First-principles data

r2SCAN+U+rVV10 gives NaTlMnCl₄ [P2₁/m, No. 11] a magnitude of the spin contribution to the manganese magnetic moment in the presence of SOC of 4.29 μB.
r2SCAN+rVV10 predicts that SrScSb [I4/mmm, No. 139] has a magnitude of the spin contribution to the scandium magnetic moment in the presence of SOC of 0.53 μB and a net spin moment μS from a spin-orbit calculation of 0.87 μB per formula unit.
DFT-r2SCAN predicts that Ce₂TaWN₆ [P2₁/c, No. 14] has a magnitude of the spin contribution to the cerium magnetic moment in the presence of SOC of 0.08 μB.
r2SCAN+U predicts that Pu₇AsBr₁₂ [R-3, No. 148] has a magnitude of the spin contribution to the arsenic magnetic moment in the presence of SOC of 0.15 μB and a net spin moment μS from a spin-orbit calculation of 40.03 μB per formula unit.
DFT-r2SCAN gives Na₂InNpS₄ [P2/m, No. 10] a magnitude of the spin contribution to the neptunium magnetic moment in the presence of SOC of 3.41 μB.
DFT-r2SCAN gives Fe₂Ir [C2/m, No. 12] a magnitude of the spin contribution to the iridium magnetic moment in the presence of SOC of 0.76 μB and a net spin moment μS from a spin-orbit calculation of 6.67 μB per formula unit.
DFT-r2SCAN predicts that Ni5Pt7 [Pm] has a magnitude of the spin contribution to the nickel magnetic moment in the presence of SOC of 1.00 μB and a net spin moment μS from a spin-orbit calculation of 6.43 μB per formula unit.
r2SCAN+rVV10 predicts that Tl₂PaI₂Br₄ [C2/m, No. 12] has a magnitude of the spin contribution to the protactinium magnetic moment in the presence of SOC of 0.89 μB and a net spin moment μS from a spin-orbit calculation of 0.94 μB per formula unit.
DFT-r2SCAN gives La₂RhPt₃P₄ [P-4m2, No. 115] a magnitude of the spin contribution to the rhodium magnetic moment in the presence of SOC of 0.00 μB.
r2SCAN+rVV10 gives Tl₅NpS₄ [C2/m, No. 12] a magnitude of the spin contribution to the neptunium magnetic moment in the presence of SOC of 3.35 μB and a net spin moment μS from a spin-orbit calculation of 3.65 μB per formula unit.
DFT-r2SCAN predicts that Gd2ReO5 [P4/n] has a magnitude of the spin contribution to the gadolinium magnetic moment in the presence of SOC of 6.83 μB.
DFT-r2SCAN gives MnIr₃ [Cmmm, No. 65] a magnitude of the spin contribution to the manganese magnetic moment in the presence of SOC of 3.60 μB.
r2SCAN+U gives Ra₂CeUO₆ [Fm-3m, No. 225] a magnitude of the spin contribution to the cerium magnetic moment in the presence of SOC of 0.93 μB and a magnitude of the spin contribution to the uranium magnetic moment in the presence of SOC of 0.84 μB.
DFT-r2SCAN predicts that Ca₄AmN₅ [I4/m, No. 87] has a magnitude of the spin contribution to the americium magnetic moment in the presence of SOC of 2.77 μB, a magnitude of the spin contribution to the nitrogen magnetic moment in the presence of SOC of 0.23 μB and a net spin moment μS from a spin-orbit calculation of 1.93 μB per formula unit.
DFT-r2SCAN predicts that Ni₂Pd₃Pt₃ [Immm, No. 71] has a magnitude of the spin contribution to the nickel magnetic moment in the presence of SOC of 1.07 μB and a net spin moment μS from a spin-orbit calculation of 3.81 μB per formula unit.
DFT-r2SCAN gives YFeSb₂ [P4/nmm, No. 129] a magnitude of the spin contribution to the iron magnetic moment in the presence of SOC of 3.08 μB and a net spin moment μS from a spin-orbit calculation of 3.04 μB per formula unit.
r2SCAN+U gives CaPu₂F₇ [R-3m, No. 166] a magnitude of the spin contribution to the plutonium magnetic moment in the presence of SOC of 4.56 μB and a net spin moment μS from a spin-orbit calculation of 10.73 μB per formula unit.
DFT-r2SCAN predicts that Ti₂FePt₂CuAl₂ [P-4m2, No. 115] has a magnitude of the spin contribution to the iron magnetic moment in the presence of SOC of 2.21 μB.
DFT-r2SCAN predicts that MnPd₈Te₂ [C2/m, No. 12] has a magnitude of the spin contribution to the manganese magnetic moment in the presence of SOC of 4.26 μB.
r2SCAN+U predicts that Yb2VF8 [P-1] has a magnitude of the spin contribution to the ytterbium magnetic moment in the presence of SOC of 0.44 μB and a magnitude of the spin contribution to the vanadium magnetic moment in the presence of SOC of 1.59 μB.
DFT-r2SCAN gives Fe₃Pt₁₂Cu [P4/mmm, No. 123] a magnitude of the spin contribution to the iron magnetic moment in the presence of SOC of 3.56 μB and a net spin moment μS from a spin-orbit calculation of 13.88 μB per formula unit.
DFT-r2SCAN gives Ti₂InSn [P4/mmm, No. 123] a magnitude of the spin contribution to the titanium magnetic moment in the presence of SOC of 0.89 μB.
DFT-r2SCAN gives Mn₂Pd₆Sn [P-1, No. 2] a magnitude of the spin contribution to the manganese magnetic moment in the presence of SOC of 4.13 μB.
r2SCAN+rVV10 gives Cs₃Sr₂USe₆ [C2/m, No. 12] a magnitude of the spin contribution to the uranium magnetic moment in the presence of SOC of 1.22 μB.